First-principles data

r2SCAN predicts that the (100) surface plane of CaNiO$_{3}$ (space group I4/mcm) (5.0 Å film) has a total magnetic moment per atom of 0.01 μB/atom.
r²SCAN+D3(BJ) predicts that a freestanding sheet of ErHCl (space group R$\bar{3}$m) (2 layers) has a total magnetic moment per atom of 0.95 μB/atom.
r2SCAN predicts that Co$_{2}$Pt$_{3}$NiCuAu (space group P$\bar{1}$) has a total magnetic moment per atom of 0.68 μB/atom.
r2SCAN gives GdNi3PdIn (space group R3m) a total magnetic moment per atom of 1.13 μB/atom.
PBEsol predicts that the (110) surface plane of RhCo$_{2}$Ni$_{2}$Al$_{5}$ (space group P4/mmm) (4.0 Å film) (remark: doubtful) has a total magnetic moment per atom of 0.11 μB/atom.
PBEsol predicts that the (11-20) surface of CsErS2 (space group R-3m) (8.1 Å film) has a total magnetic moment per atom of 0.75 μB/atom.
PBEsol predicts that the (0001) surface of MnNi3 (space group R-3m) (10.1 Å film) has a total magnetic moment per atom of 1.22 μB/atom.
Measurements on Fe0.8Ni0.2 (alloy) find a saturation moment per atom of 2.22 μB. r²SCAN+rVV10 predicts that Fe$_{4}$Ni (space group R$\bar{3}$m) has a total magnetic moment per atom of 2.41 μB/atom.